First-principles data

A Si atom (in C2H6NSi; bonded to H, N and C, and to O of the surface) of the adsorbed product of the step O-SiH(NMe2)2* → O-SiH(NMeCH2)* + HNMe2 (earlier: SiH(NMe2)3 binds at O-H and loses NMe2 as HNMe2) on non-crystalline SiO₂ carrying 4.1 OH per nm² of surface (areal coverage of 0.69 per square nanometer) was studied in HSE06 ΔSCF on r2SCAN+rVV10 geometries (remark: not checked against measurements; one small patch, and a learned potential made the glass; the surface is metastable, as it has a lower form; the product may have lower forms), where its core-level Si 2p3/2 binding-energy shift (relative to Si bonded to H and 3 N in gaseous SiH(NMe2)3) equals 1.56 eV.

A Si atom (bonded to 3 H and N; Si-N 1.73 Å; one of 2 alike) of intact adsorbed trisilylamine on Mo(110), with half a layer of O in threefold hollows (2×1) (coverage 0.89 per nm²) was studied in PBEsol ΔSCF on r2SCAN+rVV10 geometries (remark: not checked against measurements; at best metastable, as a reacted form is lower), where its ΔBE(Si 2p3/2) vs. Si bonded to 3 H and N in SiH₃(NSi₂H₆)(g) (adsorbate-free surface work function added) equals -1.02 eV.

Within r2SCAN ΔSCF on r2SCAN+rVV10 geometries, a Si atom (in C8H21N2Si; bonded to H and 2 N, and to Co of the surface) of reacted SiH2(NEt2)2 (split into C8H21N2Si (on Co and Si) and H (on Co)) on bare CoSi2(111), ending in a Si-Co-Si trilayer (coverage 0.91 per nm²) (remark: not checked against measurements; other products may be lower) is found to have a core-level Si 2p3/2 binding-energy shift (relative to Si bonded to 2 H and 2 N in gaseous SiH2(NEt2)2, after adding the adsorbate-free surface's work function) of 0.07 eV, an initial-state part of the Si 2p3/2 shift (relative to Si bonded to 2 H and 2 N in gaseous SiH2(NEt2)2, after adding the adsorbate-free surface's work function) of 2.72 eV and a final-state (screening) part of the Si 2p3/2 shift (relative to Si bonded to 2 H and 2 N in gaseous SiH2(NEt2)2, after adding the adsorbate-free surface's work function) of -2.65 eV.

A Si atom (in C3H7Cl2Si; bonded to C and 2 Cl, and to 2 O of the surface) of reacted Si(nPr)Cl3 (split into C3H7Cl2Si (on O and Zr) and Cl (on Zr)) on hydroxylated (-111) surface of monoclinic ZrO₂ with 4.5 bridging OH groups per nm² (areal coverage of 0.75 per square nanometer) was studied in PBEsol ΔSCF on r2SCAN+rVV10 geometries (remark: not checked against measurements; other products may be lower), where its core-level Si 2p3/2 binding-energy shift (relative to Si bonded to C and 3 Cl in gaseous Si(nPr)Cl3) equals -1.67 eV.

A Si atom (bonded to 3 Cl, and to N of the surface) of intact adsorbed Si2Cl6 on bare TiN(100) surface (areal coverage of 0.86 per square nanometer) was studied in RPBE ΔSCF on r2SCAN+rVV10 geometries (remark: not checked against measurements; partly dissociated, with a bond stretched by over 18%), where its EB(Si 2p3/2) + Φ(adsorbate-free surface) − EB(Si 2p3/2, Si bonded to 3 Cl and Si in Si₂Cl₆ gas) equals -5.48 eV.

Within PBEsol ΔSCF on r2SCAN+rVV10 geometries, a Si atom (bonded to 2 H and 2 I) of intact adsorbed SiH2I2 on clean Si(100)-p(2×2) with buckled dimers (areal coverage of 0.85 per square nanometer) (remark: not checked against measurements; at best metastable, as a reacted form is lower; less sure, as electrons probably drifted into a level that the hole pulls down) is found to have a Si 2p3/2 CLS (reference: Si bonded to 2 H and 2 I in SiH₂I₂ gas) of -1.24 eV.

A Si atom (in Cl4Si2; bonded to Cl and Si, and to 2 N of the surface) of the adsorbed product of the step N-H* + N-Si(SiCl3)Cl2* → (N)2Si(SiCl3)Cl* + HCl (earlier: Si2Cl6 binds at N-H and loses Cl as HCl; SiCl3 = trichlorosilyl) on (0001) surface of β-Si₃N₄ with NH₂ and NH coverages of 6.0 and 6.0 nm⁻² (areal coverage of 0.67 per square nanometer) was studied in PBEsol ΔSCF on r2SCAN+rVV10 geometries (remark: not checked against measurements; the product may have lower forms), where its Si 2p3/2 binding energy shift relative to Si bonded to 3 Cl and Si in gas-phase Si₂Cl₆ equals -4.15 eV.

A Si atom (bonded to O and 3 C) of intact adsorbed SiMe3(OEt) on bare Ru(0001) (coverage 0.99 per nm²) was studied in PBEsol ΔSCF on r2SCAN+rVV10 geometries (remark: not checked against measurements; at best metastable, as a reacted form is lower; the hole is probably overscreened in this small cell), where its core-level Si 2p3/2 binding-energy shift (relative to Si bonded to O and 3 C in gaseous SiMe3(OEt), after adding the adsorbate-free surface's work function) equals 0.11 eV.

A Si atom (in C3H9Si; bonded to 3 C, and to O of the surface) of reacted SiMe3(NHSiMe3) (split into C3H9Si (on O) and C3H10NSi (on Hf)) on HfO₂(-111) (monoclinic, clean surface) (areal coverage of 0.76 per square nanometer) was studied in PBEsol ΔSCF on r2SCAN+rVV10 geometries (remark: not checked against measurements; other products may be lower), where its core-level Si 2p3/2 binding-energy shift (relative to Si bonded to N and 3 C in gaseous SiMe3(NHSiMe3)) equals 0.22 eV.

A Si atom (bonded to N and 3 C; one of 2 alike) of intact adsorbed SiMe3(NHSiMe3) on clean W(110) surface (areal coverage of 0.88 per square nanometer) was studied in RPBE ΔSCF on r2SCAN+rVV10 geometries (remark: not checked against measurements; at best metastable, as a reacted form is lower), where its core-level Si 2p3/2 binding-energy shift (relative to Si bonded to N and 3 C in gaseous SiMe3(NHSiMe3), after adding the adsorbate-free surface's work function) equals 0.02 eV.

A Si atom (in C3H9Si; bonded to 3 C, and to O of the surface) of the adsorbed product of the step O-H* + SiMe3Cl → O-SiMe3* + HCl on hydroxylated α-Al₂O₃(0001) (15.3 bridging OH/nm²) (areal coverage of 0.73 per square nanometer) was studied in r2SCAN ΔSCF on r2SCAN+rVV10 geometries (remark: not checked against measurements; the product may have lower forms), where its Si 2p3/2 BE shift referenced to Si attached to 3 C and one Cl in chlorotrimethylsilane vapor equals -1.99 eV, its initial-state part of the Si 2p3/2 shift (relative to Si bonded to 3 C and Cl in gaseous SiMe3Cl) equals -1.18 eV and its final-state (screening) part of the Si 2p3/2 shift (relative to Si bonded to 3 C and Cl in gaseous SiMe3Cl) equals -0.81 eV.

Within HSE06 ΔSCF on r2SCAN+rVV10 geometries, a Si atom (bonded to 2 N and 2 C) of intact adsorbed SiMe2(NMe2)2 on bare amorphous InGaZnO4 (coverage 0.86 per nm²) (remark: not checked against measurements; one small patch, and a learned potential made the glass) is found to have a Si 2p3/2 BE shift vs. Si bonded to 2 N and 2 C in Me2Si(NMe2)2(g) of 2.03 eV.